{"formula": "AlN", "case": "complex formed by an aluminum vacancy and aluminum-site scandium (V_{Al}–Sc_{Al}), charge 0, spin 3/2, about Cs symmetry, nucleus: N with 2 Al at 1.83 Å and 1 Sc at 2.00 Å, 3.23 Å from the atom with the most spin", "xc": "r2SCAN on HSE06 geometries", "quadrupole coupling eQVzz/h of ¹⁴N [MHz]": 3.47, "net spin on the atom (in its Voronoi cell) [electrons]": 0.447}
{"formula": "BN", "sg": "F-43m", "case": "complex formed by a nitrogen vacancy and nitrogen-site oxygen (V_{N}–O_{N}), charge +1, spin 1/2, about Cs symmetry, nucleus: N with 4 B at 1.54 to 1.56 Å, 2.54 Å from the atom with the most spin, mean of 2 alike", "xc": "DD-PBE0 on HSE06 geometries", "remark": "this charge is never the stable one; the sign means little, as η is near 1", "quadrupole coupling eQVzz/h of ¹⁴N [MHz]": -0.23}
{"formula": "wurtzite GaN", "sg": "P63mc", "case": "In on Ga's site next to a vacancy of Ga, charge 0, spin 3/2, about Cs symmetry, nucleus: N with 3 Ga at 1.92 to 1.93 Å, 3.61 Å from the atom with the most spin, mean of 2 alike", "xc": "r2SCAN on HSE06 geometries", "quadrupole coupling eQVzz/h of ¹⁴N [MHz]": 3.42, "net spin on the atom (in its Voronoi cell) [electrons]": 0.754}